Calculated properties

| formula | symmetry | case | functional | remark | W 4f binding energy shift with respect to the pristine bulk [eV] |
|---|---|---|---|---|---|
| 2H-WSe₂ | P6₃/mmc, #194 | selenium monovacancy complexed with a nitrogen-on-selenium substitution, 2H polytype, at the measured lattice, charge -1, atom: W with 1 N at 1.99 Å and 4 Se at 2.52 to 2.54 Å, 2.0 Å from the defect | HSE06 ΔSCF on r²SCAN geometries | such values missed their lab check, which had only other elements; the ground state's spin is unsure | -0.22 |